formula & system & functional & remark & result \\
\hline
C-substituted GaAs (F-43m, 3.12% C occupancy on the As site, 6.9×10²⁰ cm⁻³) & periodic array of neutral dopants, at the undoped r2SCAN lattice & r²SCAN & not checked against measurements & calculated lattice-strain component of ΔE$_g$ upon doping 0.148 eV \\
NiCl + CH$_3$Cl abstraction channel of the gas-phase NiCl$_2$ + CH$_3$ reaction & - & PW6B95-D3(BJ)//ωB97X-D3(BJ) & the same calculation in ωB97M-V missed its lab check on activation energies & transition-state enthalpy at 298 K (relative to the separated reactants, doublet path, step 1 of 2) -40.7 kJ/mol \\
gas-phase reaction SiMe3(iPr) → SiHMe3 + propene & - & PBE0-D3(BJ) & - & imaginary frequency of the transition state (absolute value) 741 cm^-1; R$_{TS}$(C-H) for bond breaking 1.645 Å; R$_{TS}$(Si-C) for bond breaking 2.320 Å; length of the incipient Si-H bond at the first-order saddle point 1.640 Å \\
antipolar orthorhombic (Pbca) ZrO2 with Ge on 12.5% of the cation sites, with the dopants filling adjacent cation planes in turn, normal to the polar phase's c axis & stress-free, Zr28Ge4O64 cell & PBEsol & not checked against measurements & shortest lattice parameter of the pseudocubic cell 5.008 Å; median of the three pseudocubic lattice parameters 5.015 Å; longest pseudocubic lattice parameter 5.228 Å \\